DFT results

MgTa4Pt5 (P4/mmm) / r2SCAN (remark: metallic, and in good metals electrons carry most of the heat) / B/G: 1.96 / longitudinal wave velocity: 4.61 km/s / transverse sound velocity: 2.54 km/s / mean sound velocity v_m: 2.83 km/s / Debye temp.: 335 K / κ_ph,min: 0.85 W m⁻¹ K⁻¹
YSc2Ru (Immm) / r2SCAN / EFG V_zz (Ru): 8.24 ×10²¹ V/m² / electric field gradient asymmetry η at the ruthenium nucleus: 0.69 / Ru quadrupolar coupling constant C_Q (absolute value): 91.6 MHz / highest zero-field quadrupole resonance frequency of the Ru nuclei: 25.5 MHz
NaCuMgS2 (P2/c) / r2SCAN / EFG V_zz (S): 3.43 ×10²¹ V/m² / electric field gradient asymmetry η at the sulfur nucleus: 0.15 / S quadrupolar coupling constant C_Q (absolute value): 5.76 MHz / highest zero-field quadrupole resonance frequency of the S nuclei: 2.89 MHz
YTaON2 (P-1) / r2SCAN / average Bader charge of Y: 2.14 e / average Bader charge of Ta: 2.71 e / average Bader charge of O: -1.41 e / average Bader charge of N: -1.72 e
SrGeN2 (Pbca) / r2SCAN / 4s orbital population per Ge atom (occupied states): 0.9 / centroid of the occupied Ge 4s PDOS (E_VBM = 0): -9.97 eV / 4p orbital population per Ge atom (occupied states): 1.3 / centroid of the occupied Ge 4p PDOS (E_VBM = 0): -3.84 eV / 2p orbital population per N atom (occupied states): 4.5 / centroid of the occupied N 2p PDOS (E_VBM = 0): -2.03 eV
Y2Ru (P-62m) / r2SCAN / Im ε_inter at ħω = 0.5 eV: 89 / Im ε_inter at ħω = 0.75 eV: 61 / Im ε_inter at ħω = 1 eV: 35 / Im ε_inter at ħω = 1.25 eV: 25 / Im ε_inter at ħω = 1.5 eV: 26 / Im ε_inter at ħω = 2 eV: 24
Hf4In2CN (P-3m1) / r2SCAN / N(E_F) with SOC: 0.39 per eV per atom
LiAc3Fe2O9 (P-3m1) / r2SCAN+U / EFG V_zz (Li): -0.07 ×10²¹ V/m² / electric field gradient asymmetry η at the lithium nucleus: 0.00 / Li quadrupolar coupling constant C_Q (absolute value): 0.066 MHz / highest zero-field quadrupole resonance frequency of the Li nuclei: 0.033 MHz / EFG V_zz (Fe): 1.06 ×10²¹ V/m² / electric field gradient asymmetry η at the iron nucleus: 0.00